Calculated properties

According to r2SCAN+rVV10, tetragonal LuTi₂Co₃ (P4/mmm) has a D(E) averaged from about 0.4 eV below to about 0.4 eV above E_F of 0.429 states/eV per atom, a spin polarisation of the electronic states near the Fermi level of 60.38 % and a maximum site-projected spin moment of 1.310 Bohr magnetons.
According to SCAN, Sc2BiSbSe2 (P4mm) has a D(E) averaged from about 0.4 eV below to about 0.4 eV above E_F of 0.458 states/eV per atom.
At the r2SCAN meta-GGA level, tetragonal IrAl₅ (I4/mcm) shows a D(E) averaged from about 0.4 eV below to about 0.4 eV above E_F of 0.265 states/eV per atom.
According to HSE03, orthorhombic LiMgAu₂ (Cmmm) has a D(E) averaged from about 0.4 eV below to about 0.4 eV above E_F of 0.251 states/eV per atom.
At the r2SCAN meta-GGA level, osbornite (TiN) shows a D(E) averaged from about 0.4 eV below to about 0.4 eV above E_F of 0.409 states/eV per atom and a maximum zone-centre vibrational frequency of the computational cell of 566.2 1/cm.
According to DFT-LDA, Ba3Ti2Se6 (I4/mmm) (on the lattice of Ba3Ti2S6) has a D(E) averaged from about 0.4 eV below to about 0.4 eV above E_F of 0.575 states/eV per atom.
According to GGA-PBEsol, Sc3Ir3Rh3AlGa2 (Imm2) has a D(E) averaged from about 0.4 eV below to about 0.4 eV above E_F of 0.237 states/eV per atom, a polycrystalline shear modulus in the Voigt-Reuss-Hill approximation of 96.19 GPa, a VRH Young's modulus of 248.3 GPa, a maximum zone-centre vibrational frequency of the computational cell of 340.8 1/cm, an enthalpy of mixing ΔH_mix from the F4̄3m end members ScIrRhGa and ScIrRhAl of -0.992 meV per atom and a polycrystalline Poisson's ratio ν (Hill average) of 0.291.
According to rSCAN, hexagonal LaZnCd (P6₃/mmc) has a D(E) averaged from about 0.4 eV below to about 0.4 eV above E_F of 0.820 states/eV per atom.
According to GGA-PBEsol, monoclinic Pd₃AgAuSn (Pm) has a D(E) averaged from about 0.4 eV below to about 0.4 eV above E_F of 0.311 states/eV per atom, a maximum zone-centre vibrational frequency of the computational cell of 199.1 1/cm and an enthalpy of mixing ΔH_mix from the Cmmm end members Pd₃Ag₂Sn and Pd₃Au₂Sn of -5.779 meV per atom.
At the HSEsol level, cubic InNiSb (F4̄3m) shows a D(E) averaged from about 0.4 eV below to about 0.4 eV above E_F of 0.319 states/eV per atom.
According to vdW-DF-C09, tetragonal CaLa₂CSn (P4/mmm) has a D(E) averaged from about 0.4 eV below to about 0.4 eV above E_F of 0.333 states/eV per atom.
At the DFT-LDA level, orthorhombic ScPdSi (Pnma) shows a D(E) averaged from about 0.4 eV below to about 0.4 eV above E_F of 0.646 states/eV per atom.
At the vdW-DF3-opt1 level, monoclinic ordered AuTe₀.₅Se₀.₂₅S₀.₂₅ (Cm) shows a D(E) averaged from about 0.4 eV below to about 0.4 eV above E_F of 0.307 states/eV per atom.
At the r2SCAN+rVV10 level, orthorhombic Sr₂PdPtAg₂Ge₄ (C222) shows a D(E) averaged from about 0.4 eV below to about 0.4 eV above E_F of 0.431 states/eV per atom.
According to GGA-PBEsol, monoclinic Zn₃Sn₃SbP₅ (Cm) (remark: doubtful: it relaxed to a cell whose proportions differ from the given one's by over 8%) has a D(E) averaged from about 0.4 eV below to about 0.4 eV above E_F of 0.139 states/eV per atom and an enthalpy of mixing ΔH_mix from the R3m end members ZnSnP₂ and ZnSnSb₂ of 29.51 meV per atom.
At the HSE06 hybrid DFT level, tetragonal Zn₄Hf₄BiSb₃ (I4mm) shows a D(E) averaged from about 0.4 eV below to about 0.4 eV above E_F of 0.316 states/eV per atom and an enthalpy of mixing ΔH_mix from the P4/nmm end members ZnHfBi and ZnHfSb of 4.255 meV per atom.
At the r2SCAN-L level, hexagonal Hf₅TiS₆ (P6̄2m) shows a D(E) averaged from about 0.4 eV below to about 0.4 eV above E_F of 0.147 states/eV per atom.
According to HSE12s+SOC, NbW4Mo (Amm2) has a D(E) averaged from about 0.4 eV below to about 0.4 eV above E_F of 0.326 states/eV per atom.
At the GGA-PBEsol level, orthorhombic TaGa₃ (Fmmm) (remark: doubtful: it relaxed to a cell whose proportions differ from the given one's by over 8%) shows a D(E) averaged from about 0.4 eV below to about 0.4 eV above E_F of 0.247 states/eV per atom and a maximum zone-centre vibrational frequency of the computational cell of 244.9 1/cm.
According to optB88-vdW, trigonal ordered TaMoSe₂.₅Te₁.₅ (P3m1) has a D(E) averaged from about 0.4 eV below to about 0.4 eV above E_F of 0.427 states/eV per atom, a spin polarisation of the electronic states near the Fermi level of -0.59 % and a maximum site-projected spin moment of 0.113 Bohr magnetons.
According to rSCAN, Cr3Si-type Mo₃Sn has a D(E) averaged from about 0.4 eV below to about 0.4 eV above E_F of 0.578 states/eV per atom.
According to r2SCAN+SOC, monoclinic AgAu₂Cu₂ (C2/m) has a D(E) averaged from about 0.4 eV below to about 0.4 eV above E_F of 0.274 states/eV per atom and an enthalpy of mixing ΔH_mix from the C2/m end members Au₃Cu₂ and Ag₃Cu₂ of -30.69 meV per atom.
At the HISS level, tetragonal Ti₄V₄C₃N (I4mm) shows a D(E) averaged from about 0.4 eV below to about 0.4 eV above E_F of 0.376 states/eV per atom.
According to DFT-LDA, HfTa2V3C6 (P4/mmm) has a D(E) averaged from about 0.4 eV below to about 0.4 eV above E_F of 0.507 states/eV per atom.
At the vdW-DF2 level, Si4As7N (R3) shows a D(E) averaged from about 0.4 eV below to about 0.4 eV above E_F of 0.392 states/eV per atom.
At the MS-PBEl level, hexagonal ordered Ba₀.₇₅Sr₀.₂₅GaSi (P6̄m2) shows a D(E) averaged from about 0.4 eV below to about 0.4 eV above E_F of 0.428 states/eV per atom.
According to DFT-LDA, ZrTaC2 (P4mm) has a D(E) averaged from about 0.4 eV below to about 0.4 eV above E_F of 0.282 states/eV per atom.
According to vdW-DF-cx, cubic ordered Cd₀.₇₅Hg₀.₂₅Se (Pm3̄m) has a D(E) averaged from about 0.4 eV below to about 0.4 eV above E_F of 0.254 states/eV per atom and a maximum zone-centre vibrational frequency of the computational cell of 166.1 1/cm.
At the r2SCAN+SOC level, tetragonal La₄Pd₃O₈ (I4/mmm) shows a D(E) averaged from about 0.4 eV below to about 0.4 eV above E_F of 0.148 states/eV per atom.
According to BEEF-vdW, tetragonal Ca₃LaFe₄C₄ (I4mm) has a D(E) averaged from about 0.4 eV below to about 0.4 eV above E_F of 0.809 states/eV per atom and an enthalpy of mixing ΔH_mix from the P4/nmm end members CaFeC and LaFeC of 8.678 meV per atom.
According to HISS, monoclinic InBY₄Sb₆ (Cm) has a D(E) averaged from about 0.4 eV below to about 0.4 eV above E_F of 0.104 states/eV per atom.
At the r2SCAN+SOC level, tetragonal ordered Ta₀.₅Nb₀.₅Co₂Al₃ (I4/mmm) (+1% biaxial strain in the (100) plane) shows a D(E) averaged from about 0.4 eV below to about 0.4 eV above E_F of 0.491 states/eV per atom, a strain energy of 2.514 meV per atom and an average in-plane normal stress (+ tensile, − compressive) of 3.088 GPa.